DFT results

r²SCAN gives orthorhombic tricopper silicide (Cu3Si) (space group Pmm2) a colour CIELAB (L*) of 85, a colour CIELAB (a*) of 5, a colour CIELAB (b*) of 8 and a colour CIELAB (C*) of 10.

r²SCAN predicts that monoclinic HfNb8 (space group C2/m) has a colour CIELAB (L*) of 78, a colour CIELAB (a*) of 3, a colour CIELAB (b*) of -1 and a colour CIELAB (C*) of 3.

r²SCAN gives Y5PtCu4 (space group P4/mmm) a colour CIELAB (L*) of 70, a colour CIELAB (a*) of 4, a colour CIELAB (b*) of 12 and a colour CIELAB (C*) of 12.

r²SCAN predicts that orthorhombic Ag2Au3Zn3 (space group Immm) has a colour CIELAB (L*) of 89, a colour CIELAB (a*) of 1, a colour CIELAB (b*) of 6 and a colour CIELAB (C*) of 6.

r²SCAN gives Y3Mn2N6 (space group I4/mmm) a colour CIELAB (L*) of 65, a colour CIELAB (a*) of -4, a colour CIELAB (b*) of -4 and a colour CIELAB (C*) of 6.

r²SCAN predicts that tetragonal AuGaAl (space group P4_2/mmc) has a colour CIELAB (L*) of 72, a colour CIELAB (a*) of 3, a colour CIELAB (b*) of -16 and a colour CIELAB (C*) of 16.

r²SCAN gives orthorhombic Y4Pd3Zn (space group Pmm2) a colour CIELAB (L*) of 78, a colour CIELAB (a*) of -2, a colour CIELAB (b*) of 9 and a colour CIELAB (C*) of 9.

r²SCAN gives monoclinic Ca3Pt3Si (space group C2/m) a colour CIELAB (L*) of 74, a colour CIELAB (a*) of 2, a colour CIELAB (b*) of 4 and a colour CIELAB (C*) of 4.

r²SCAN predicts that tetragonal Rh2CoAl (space group P4/mmm) has a colour CIELAB (L*) of 79, a colour CIELAB (a*) of 3, a colour CIELAB (b*) of -5 and a colour CIELAB (C*) of 5.

r²SCAN gives WNi2Cu (space group P4/mmm) a colour CIELAB (L*) of 82, a colour CIELAB (a*) of 3, a colour CIELAB (b*) of 7 and a colour CIELAB (C*) of 7.

r²SCAN predicts that monoclinic LaRuZn11 (space group C2/m) has a colour CIELAB (L*) of 81, a colour CIELAB (a*) of -1, a colour CIELAB (b*) of -1 and a colour CIELAB (C*) of 1.

r²SCAN gives monoclinic BaSr2Au2 (space group P2_1/m) a colour CIELAB (L*) of 81, a colour CIELAB (a*) of -3, a colour CIELAB (b*) of 15 and a colour CIELAB (C*) of 16.

r²SCAN predicts that LuB2C (space group Pbam) has a colour CIELAB (L*) of 67, a colour CIELAB (a*) of 6, a colour CIELAB (b*) of 10 and a colour CIELAB (C*) of 12.

r²SCAN gives Co2CrGe (space group Fm-3m) a colour CIELAB (L*) of 76, a colour CIELAB (a*) of -1, a colour CIELAB (b*) of -4 and a colour CIELAB (C*) of 4.

r²SCAN predicts that trigonal Mg4Pd3Pt2 (space group P-3m1) has a colour CIELAB (L*) of 83, a colour CIELAB (a*) of -1, a colour CIELAB (b*) of 7 and a colour CIELAB (C*) of 8.

r²SCAN gives tetragonal Rh3IrZn2 (space group P4/mmm) a colour CIELAB (L*) of 86, a colour CIELAB (a*) of 0.00, a colour CIELAB (b*) of 1 and a colour CIELAB (C*) of 1.